DFT results

Q: What does transition-state theory with Eckart tunneling on PW6B95-D3(BJ)//ωB97X-D3(BJ) give for the homogeneous gas-phase silylation step SiBr4 + SiHCl3 → SiBr3SiCl3 + HBr (remark: not checked against measurements)?
A: The log₁₀ of the rate coefficient in cm³ molecule⁻¹ s⁻¹ at 100 °C in the high-pressure limit is -51.1, the log₁₀ of the rate coefficient in cm³ molecule⁻¹ s⁻¹ at 200 °C in the high-pressure limit is -43.4, the log₁₀ of the rate coefficient in cm³ molecule⁻¹ s⁻¹ at 300 °C in the high-pressure limit is -38.4 and the log₁₀ of the rate coefficient in cm³ molecule⁻¹ s⁻¹ at 400 °C in the high-pressure limit is -34.8.

Task: estimate the transition-state theory with Eckart tunneling on PW6B95-D3(BJ)//ωB97X-D3(BJ) (ωB97X-V for some structures) result for the gas-phase ligand exchange MoCp(CO)2(NO) + Al(CH3)3 → Mo(CH3)(CO)2(NO) + Al(CH3)2Cp (remark: not checked against measurements).
Answer: log₁₀ of the rate coefficient in cm³ molecule⁻¹ s⁻¹ at 100 °C in the high-pressure limit -42.1, log₁₀ of the rate coefficient in cm³ molecule⁻¹ s⁻¹ at 200 °C in the high-pressure limit -36.5, log₁₀ of the rate coefficient in cm³ molecule⁻¹ s⁻¹ at 300 °C in the high-pressure limit -32.8 and log₁₀ of the rate coefficient in cm³ molecule⁻¹ s⁻¹ at 400 °C in the high-pressure limit -30.1

Q: What does transition-state theory with Eckart tunneling on ωB97M-V//ωB97X-D3(BJ) give for the gas-phase proton-transfer reaction VCl4 + HI → VCl3I + HCl (remark: this method missed its lab check on rates)?
A: The log₁₀ of the rate coefficient in cm³ molecule⁻¹ s⁻¹ at 100 °C in the high-pressure limit is -23.6, the log₁₀ of the rate coefficient in cm³ molecule⁻¹ s⁻¹ at 200 °C in the high-pressure limit is -21.3, the log₁₀ of the rate coefficient in cm³ molecule⁻¹ s⁻¹ at 300 °C in the high-pressure limit is -19.8 and the log₁₀ of the rate coefficient in cm³ molecule⁻¹ s⁻¹ at 400 °C in the high-pressure limit is -18.6.

Q: What does transition-state theory with Eckart tunneling on r2SCAN-D4//ωB97X-D3(BJ) give for the gas-phase addition WO2Cl2 + SiH3N(CH3)2 → WO(N(CH3)2)(SiH3O)Cl2 (remark: not checked against measurements; overstated, as the saddle lies below the reactants; may be far slower at low pressure)?
A: The log₁₀ of the rate coefficient in cm³ molecule⁻¹ s⁻¹ at 100 °C in the high-pressure limit is -14.8, the log₁₀ of the rate coefficient in cm³ molecule⁻¹ s⁻¹ at 200 °C in the high-pressure limit is -15.1, the log₁₀ of the rate coefficient in cm³ molecule⁻¹ s⁻¹ at 300 °C in the high-pressure limit is -15.4 and the log₁₀ of the rate coefficient in cm³ molecule⁻¹ s⁻¹ at 400 °C in the high-pressure limit is -15.5.

Q: What does transition-state theory with Eckart tunneling on ωB97M-V//ωB97X-D3(BJ) give for the homogeneous gas-phase silylation step MoOCl3 + Si2Cl6 → MoO(SiCl3)Cl2 + SiCl4 (remark: not checked against measurements)?
A: The log₁₀ of the rate coefficient in cm³ molecule⁻¹ s⁻¹ at 100 °C in the high-pressure limit is -40.7, the log₁₀ of the rate coefficient in cm³ molecule⁻¹ s⁻¹ at 200 °C in the high-pressure limit is -35.6, the log₁₀ of the rate coefficient in cm³ molecule⁻¹ s⁻¹ at 300 °C in the high-pressure limit is -32.2 and the log₁₀ of the rate coefficient in cm³ molecule⁻¹ s⁻¹ at 400 °C in the high-pressure limit is -29.8.

Q: What does transition-state theory with Eckart tunneling on PBE0-D3(BJ)//ωB97X-D3(BJ) give for the gas-phase ligand-exchange reaction SiH2F2 + AlH3 → SiH3F + AlH2F (remark: not checked against measurements; overstated, as the saddle lies below the reactants)?
A: The log₁₀ of the rate coefficient in cm³ molecule⁻¹ s⁻¹ at 100 °C in the high-pressure limit is -11.5, the log₁₀ of the rate coefficient in cm³ molecule⁻¹ s⁻¹ at 200 °C in the high-pressure limit is -11.8, the log₁₀ of the rate coefficient in cm³ molecule⁻¹ s⁻¹ at 300 °C in the high-pressure limit is -12.0 and the log₁₀ of the rate coefficient in cm³ molecule⁻¹ s⁻¹ at 400 °C in the high-pressure limit is -12.1.

Q: What does transition-state theory with Eckart tunneling on PBE0-D3(BJ)//ωB97X-D3(BJ) give for the gas-phase proton-transfer reaction ReCl5 + H2O2 → Re(OOH)Cl4 + HCl (remark: the same calculation in ωB97M-V missed its lab check on rates; strong spin-orbit coupling is left out)?
A: The log₁₀ of the rate coefficient in cm³ molecule⁻¹ s⁻¹ at 100 °C in the high-pressure limit is -15.6, the log₁₀ of the rate coefficient in cm³ molecule⁻¹ s⁻¹ at 200 °C in the high-pressure limit is -15.3, the log₁₀ of the rate coefficient in cm³ molecule⁻¹ s⁻¹ at 300 °C in the high-pressure limit is -15.1 and the log₁₀ of the rate coefficient in cm³ molecule⁻¹ s⁻¹ at 400 °C in the high-pressure limit is -14.9.

Task: estimate the transition-state theory with Eckart tunneling on r2SCAN-D4//ωB97X-D3(BJ) result for the gas-phase ligand exchange MoH2(EtCp)2 + SiH3N(CH3)2 → MoH(N(CH3)2)(EtCp)2 + SiH4 (remark: not checked against measurements; part of the path wasn't followed, so the barrier may be higher).
Answer: log₁₀ of the rate coefficient in cm³ molecule⁻¹ s⁻¹ at 100 °C in the high-pressure limit -46.0, log₁₀ of the rate coefficient in cm³ molecule⁻¹ s⁻¹ at 200 °C in the high-pressure limit -39.9, log₁₀ of the rate coefficient in cm³ molecule⁻¹ s⁻¹ at 300 °C in the high-pressure limit -36.0 and log₁₀ of the rate coefficient in cm³ molecule⁻¹ s⁻¹ at 400 °C in the high-pressure limit -33.2